formula  space group  system  theory  remark  result
Mg32CrV7O40  P2/m  -  r2SCANh  -  computed E_gap 2.42 eV
rhombohedral Bi₃Y₄CsTe₂  R3̄m, No. 166  -  r2SCAN+rVV10  -  enthalpy of formation -1.35 eV atom⁻¹
orthorhombic CdSiAs₂  Pca2₁, No. 29  -  a search for surface states (r2SCAN)  may differ on a face or cut of like energy  computed intrusion of empty surface bands into the bulk gap 0.18 eV; computed energy by which filled surface states extend into the bandgap 0.00 eV; computed energy range of the band gap covered by surface states 0.18 eV
Fe5ZnB2  I4/mcm  (114) surface  r2SCAN meta-GGA  -  WF 4.42 eV
orthorhombic TiZrGeSi₃  Pmma, No. 51  -  r2SCAN meta-GGA  -  bulk modulus B_0 129 GPa
hexagonal Ni₂La₃Li₃Ge  P6̄2m, No. 189  (0001) surface, no spin  r2SCAN meta-GGA  -  surface energy per unit area 0.87 J/m2
trigonal B₆AsP₅  P31m, No. 157  -  r2SCAN meta-GGA  -  net spin moment 0.00 μB per atom
monoclinic In₄HgGe₄Si₅As₆  Cc, No. 9  -  r2SCAN meta-GGA  -  theoretical density 5.23 g/cm3; energy above the convex hull of competing phases 96 meV/atom; cohesive energy 3.39 eV atom⁻¹